Ga-Zn-O in the amorphous phase (Ga:Zn at. ratio 2:1), Zn atom (neighbours O at 1.92, 1.95 and 2.01 Å; nearest metal Ga at 2.85 Å; 1.58 Å from the defect) at an O vacancy (charge +1; the missing O was bonded to 2 Ga and 1 Zn; nearest metals Zn at 1.6 Å, Ga at 1.7 Å, Ga at 3.1 Å, Ga at 3.3 Å and Ga at 3.3 Å)
functional: r²SCAN
remark: a learned potential made the glass; this form is never the stable one in HSE06
local s spin magnetization inside the PAW sphere: 0.067 electrons
p-projected spin density integrated over the atomic PAW sphere: 0.059 electrons
d-projected spin population within the atomic PAW sphere: 0.007 electrons

single Rh atom on free-standing ML 1H-MoSe2 with one empty Se column
functional: RPBE on r2SCAN+rVV10 geometries
remark: the same calculation in r2SCAN+rVV10 missed its lab check; the saddle is unconfirmed
E_TS − E_free atom for penetration through the sheet: -2.16 eV
transition-state energy for passing through the sheet, relative to an adatom on the pristine sheet: -0.05 eV

cubic CaF2, substitutional tantalum on the calcium site (TaCa)
functional: DD-RSH-CAM
remark: this charge state isn't settled
shortest Ta–F bond length, q = -1: 2.04 Å
off-center displacement of Ta (charge state -1): 0.65 Å
shortest Ta–F bond length, q = -2: 2.08 Å
off-center displacement of Ta (charge state -2): 0.91 Å
shortest Ta–F bond length, q = -3: 2.23 Å
off-center displacement of Ta (charge state -3): 0.32 Å

pristine Ru(0001), C atom (bonded to H, O and C, and to Ru of the surface) of intact adsorbed benzaldehyde, surface coverage 0.99 nm⁻²
functional: PBEsol ΔSCF on r2SCAN+rVV10 geometries
remark: its lab check passed, but had no case like this
Fermi-referenced C 1s XPS binding energy calibrated to a single measured peak: 285.15 eV

2H-AlN, substitutional iridium on the aluminum site (IrAl), charge +2, atom: N with 1 Ir at 1.93 Å and 3 Al at 1.95 Å, 1.9 Å from the defect
functional: r²SCAN
ground-state Bader charge of N: -1.76 e
Δq_Bader(N) relative to the pristine bulk: 0.64 e

loss of a neutral Ba atom on electron ionization of gaseous Ba(OH) to leave OH⁺ and 2 free electrons
functional: PBE0-D3(BJ)//ωB97X-D3(BJ)
remark: not checked against measurements
0 K thermochemical threshold energy: 17.49 eV

amorphous SiO2 with 4.1 OH per nm², H2 adsorbed on a full inhibitor layer of pivalic acid (bound by tBuCOOH + OH* → C5H9O2* + H2O; 2.8 per nm²), 1.45 nm² cell, gas at 10 Pa
functional: transition-state theory on rev-vdW-DF2//r2SCAN+rVV10
remark: r2SCAN+rVV10 missed its lab check on layers' densities and losses; one patch of a glass that a learned potential made; the slab has a lower form
log10 of the fractional coverage of physisorbed or chemisorbed intact molecules in equilibrium with the gas at 250 °C, not counting reactions: -7.1

amorphous InGaZnO4 (cooled at 270 K/ps), O atom (bonded to 2 In, 1 Ga and 1 Zn; 2.46 Å from the defect) at an O vacancy holding one H (charge -1; as H on metal; the missing O was bonded to 2 In and 2 Zn; nearest metals Zn at 1.7 Å, Zn at 1.9 Å, In at 2.7 Å, In at 2.7 Å and Ga at 3.2 Å)
functional: HSE06 on r2SCAN geometries
remark: such values missed their lab check; a learned potential made the glass; metals trap two of the electrons, and in HSE06 such forms are almost never as stable as charge +1; includes a lasting rearrangement of the glass
oxygen-17 quadrupolar coupling C_Q: 2.87 MHz

single gas-phase pair of neutral Ru and Bi atoms, lowest potential curve found, separated-atom asymptote set to zero
functional: scalar-relativistic PBE0
remark: not checked against measurements
V(r = 0.9 Å): 488.6 eV
V(r = 1 Å): 311.3 eV
V(r = 1.1 Å): 202.6 eV

WC-type TaN, V_Ta-mediated Ga_Ta diffusion, path: the lowest for long-range travel within one plane
functional: r²SCAN
remark: not checked against measurements
diffusion barrier: 3.15 eV

a-Si2N2O with mixed termination (1.7 NH2 + 3.4 OH + 3.4 NH per nm²), reaction O-H* + Ge2H6 → O-GeH3* + GeH4, at a gas pressure of 10 Pa, in a 1.18 nm² simulation cell
functional: transition-state theory on optB88-vdW//r2SCAN+rVV10
remark: r2SCAN+rVV10 missed its lab check on sticking probabilities; a lower path may exist; its edge-sharing tetrahedra may be unusually reactive; one patch of a glass that a learned potential made; the saddle may be that of another motion; the slab has a lower form; with estimated vibrations
log10[k(250 °C)/s⁻¹] for the adsorbed precursor state reacting: -4.1

hexagonal 2H-WS2 (P63/mmc) with S sites 2.08% occupied by Cl (7.7×10²⁰ dopants/cm³), bulk layered structure, periodically repeated neutral impurities, r2SCAN+rVV10 lattice of the pure host, spin-orbit coupling not included
functional: r2SCAN on r2SCAN+rVV10 geometries
remark: not checked against measurements
energy of the conduction valley at 0.25 of the way from K to H relative to the band edge (undoped host): 0.168 eV
change on doping in the energy of the conduction valley at 0.25 of the way from K to H relative to the band edge: 0.093 eV

BaTiO3 in its perovskite form, (001) thin film at a biaxial misfit strain of -1%, Cm symmetry, a ≤ b in pseudocubic notation
functional: GGA-PBEsol
remark: not checked against measurements; functionals give different space groups; the cell is polar, so this may be a frozen ferroelectric's response
formal-charge ionic polarization: 22.6 μC/cm2

2×1-reconstructed Ge(001), otherwise H-terminated, reaction SiH2Cl* + H* → SiH2* + HCl(g) (elimination from an adsorbed fragment; the group's Cl leaves with the other site's H) at neighbouring atoms of two dimers in one row (Ge-SiH2Cl and Ge-H), in-plane supercell area 2.56 nm²
functional: RPBE//r2SCAN+rVV10
remark: not checked against measurements; the path's product lies well above the lowest
ΔE to the non-interacting products (reaction energy): 2.48 eV
reaction energy ΔE before by-product desorption, products adsorbed: 2.49 eV
desorption energy of the gaseous product: -0.01 eV

polar orthorhombic (Pca21) HfO2 with Mg on 3.12% of the cation sites and compensating vacancies on 1.56% of the O sites, (111) film at -3% biaxial strain, one quasi-random Hf31MgO63 cell, uniform polarization reversal with the polar and spacer layers swapping roles
functional: r2SCAN+rVV10
volume per cation at the transition state: 32.80 Å^3
theoretical bandgap (at the transition state): 4.46 eV

amorphous oxide with a metal composition of In:Ga:Zn = 3:1:2, O atom (bonded to 3 In and 1 Zn; 2.72 Å from the defect) at an O vacancy (charge +2; the missing O was bonded to 1 In and 3 Zn; nearest metals Zn at 2.2 Å, In at 2.3 Å, Zn at 2.5 Å, Zn at 2.5 Å and Zn at 3.4 Å)
functional: HSE06 on r2SCAN geometries
remark: such values missed their lab check; a learned potential made the glass
oxygen-17 quadrupolar coupling C_Q: -4.44 MHz

gas-phase reaction SiH2I2 + HCOOH → SiHI2OCHO + H2
functional: ωB97X-D3(BJ)
length of the reacting Si–H bond in the first reactant: 1.48 Å
Si–H Mayer bond order in the first reactant (reacting bond): 0.94
Hirshfeld partial charge on the Si atom of the first reactant: 0.24 e
length of the hydrogen–oxygen bond that reacts in the second reactant: 0.97 Å
MBO(H–O) for the reacting bond in the second reactant: 0.95

TiN(111) with a full monolayer of O at the next-layer N lattice sites and 1/3 ML H bonded to O, reaction C5H13O2Si* + H* → C3H8 + C2H6O2Si* at a full inhibitor layer of trimethoxy(propyl)silane (bound by Si(nPr)(OMe)3 + H* → SiC5H13O2* + CH4O; 1.8 per nm²), in-plane cell area 1.62 nm²
functional: rev-vdW-DF2//r2SCAN+rVV10
remark: r2SCAN+rVV10 missed its lab check on layers' densities and losses
energy change of reaction, with the gaseous product released from the surface: 0.49 eV

gas-phase reaction MoO2Br2 + Si(OSiH3)3 → MoOBr2 + Si(O)(OSiH3)3, second reactant: a molecular model of an E′ centre, which is a threefold Si with an unpaired electron; surface modeled: silica
functional: collision-limit rate theory on ωB97M-V//ωB97X-D3(BJ)
remark: not checked against measurements; no saddle was found, and the real rate may be far lower; the pair has a much lower bound form, so the molecule may stay on the site instead; the pair may be trapped as a complex
log10 of an upper bound on the fraction of collisions that lead to reaction at 100 °C in the high-pressure limit: -6.1
log10 of an upper bound on the fraction of collisions that lead to reaction at 200 °C in the high-pressure limit: -4.6
log10 of an upper bound on the fraction of collisions that lead to reaction at 300 °C in the high-pressure limit: -3.6
log10 of an upper bound on the fraction of collisions that lead to reaction at 400 °C in the high-pressure limit: -2.9

cleavage of hydrogen from surface-bound SiHF3, with SiF3 and H both staying adsorbed, on Mo3Si(110) terminated by silicon
functional: optB88-vdW//rev-vdW-DF2
remark: not checked against measurements
reaction energy E_rxn, non-interacting separate adsorbates: -0.02 eV

adsorbed methanol (MeOH) on the bare (111) facet of Cu2O, molecularly adsorbed at 0.81 per nm²
functional: r2SCAN+rVV10
Q_Bader(adsorbate), net: 0.06 e
vacuum level shift upon adsorption: -0.56 eV

ZrO2 + 6.25 at.% Lu (cation basis), orthorhombic Pbca, antipolar, with 1.56% of O sites empty to balance the dopant charge, stress-free, Zr30Lu2O63 SQS supercell, one configuration
functional: r2SCAN+rVV10
CN_eff(Lu): 6.4
mean interatomic distance from Lu to its bonded neighbors: 2.218 Å
CN_eff(Zr): 6.7
mean interatomic distance from Zr to its bonded neighbors: 2.147 Å
CN_eff(O): 3.4
mean interatomic distance from O to its bonded neighbors: 2.148 Å

wurtzite ZnO, substitutional silicon on the zinc site (SiZn)
functional: HSE06 + a hydrogenic model with r2SCAN's band mass
remark: the host's gap may be too narrow
(+1/+2) charge transition level above the VBM: 2.41 eV
(+1/+2) charge transition level below the CBM: 0.13 eV
(0/+1) charge transition level above the VBM: 2.51 eV
(0/+1) charge transition level below the CBM: 0.03 eV

gaseous MoOBr2
functional: PBE0-D3(BJ)
dipole moment (magnitude): 0.01 D
highest occupied molecular orbital (HOMO) level: -7.34 eV
theoretical ΔE_HOMO-LUMO: 3.87 eV
vibrational zero-point energy: 12.0 kJ/mol
S°(298 K): 357 J/(mol K)

reaction CCl2Br(g) + e⁻ → CCl2(g) + Br⁻(g)
functional: ωB97M-V//ωB97X-D3(BJ)
remark: not checked against measurements
0 K thermochemical threshold energy: -1.12 eV

splitting of adsorbed SiI2N(C(CH3)(NCH3))(CH3) into surface-bound SiI2 and N,N'-dimethylacetamidinate fragments on the CoSi2(111) face terminated by silicon, Me-amd: N,N'-dimethylacetamidinate
functional: harmonic transition-state theory on RPBE//rev-vdW-DF2
log10(k_1/s⁻¹), forward step, T = 200 °C: 4.9
log10(k_1/s⁻¹), forward step, T = 300 °C: 6.2
log10(k_1/s⁻¹), forward step, T = 400 °C: 7.2
base-10 logarithm of the per-site reverse rate constant in s⁻¹ at 300 °C and unit coverages: 4.9

Al(CH3)2F adsorbed on Al-terminated RuAl(100) precovered with 13.0 F per nm², 1.07 nm² cell
functional: r2SCAN+rVV10//rev-vdW-DF2
remark: the same calculation in rev-vdW-DF2 missed its lab check on clean surfaces; the layer rearranges into a higher form than its reference, and a lower one may exist; an adsorbed state may be short-lived
chemisorption or physisorption energy (negative if bound): -0.21 eV
adsorption energy relative to that on the clean surface (positive = destabilized): 1.97 eV

Cl at the coincidence interface of Cu(111) with C-terminated 3C-SiC(-1-1-1), one solute atom per 0.72 nm², matched at 13:9 surface cells, rotated by 13.9°, SiC strained by -1.4% and -1.4%
functional: r²SCAN
remark: this method missed its lab check; an idealized interface, with no sites tried inside the SiC; includes a transfer of charge that parted faces wouldn't have
effect of solute on work of separation, per solute atom, Rice-Wang (positive = cohesion-enhancing, negative = embrittling), SiC-side fracture surface carrying the solute: -2.85 eV
change in ideal work of separation per unit area on solute segregation, solute remaining on the SiC surface: -0.63 J m⁻²

Ga-Zn-O in the amorphous phase (Ga:Zn at. ratio 1:1), Ga atom (bonded to 4 O; 3.86 Å from the defect) at interstitial H (charge -1; as a hydroxyl; nearest metals Ga at 2.4 Å, Zn at 2.4 Å, Zn at 2.7 Å, Zn at 3.1 Å and Zn at 3.2 Å)
functional: HSE06 on r2SCAN geometries
remark: such values missed their lab check; a learned potential made the glass; metals trap two of the electrons, and in HSE06 such forms are almost never as stable as charge +1; includes a lasting rearrangement of the glass
C_Q (e²qQ/h) of ⁷¹Ga: 13.7 MHz

W in No. 229, tungsten interstitial at a screw dislocation with Burgers vector b = 1/2⟨111⟩, b = 1/2⟨111⟩, line direction ⟨111⟩, defect spacing of 8.2 Å along the line
functional: GGA-PBEsol
remark: the same calculation in r2SCAN missed its lab check; may not be converged with the cell's size
E_b to the dislocation, positive if attractive: 3.40 eV

substitutional F at the O site in a-InGaZnO with In:Ga:Zn = 5:1:6, O site, originally CN = 3 with r(O–In) = 2.14, 2.20, 2.21 Å
functional: HISS
remark: a learned potential made the glass; not checked against measurements; one site in one model; includes a lasting rearrangement of the glass
(-1/+1) charge transition level below the CBM: -0.56 eV

amorphous Al2O3 surface with an OH density of 7.2 nm⁻², bis(tert-butylimido)bis(dimethylamido)molybdenum adsorbed on a full inhibitor layer of (dimethylamino)trimethylsilane (bound by SiMe3(NMe2) + H* → SiC3H9* + C2H7N; 2.7 per nm²), in-plane cell area 1.11 nm²
functional: ωB97M-V//r2SCAN+rVV10
remark: not checked against measurements; crowded by its periodic images; one patch of a glass that a learned potential made; the slab has a lower form
energy of molecular adsorption, with negative values meaning bound: -1.05 eV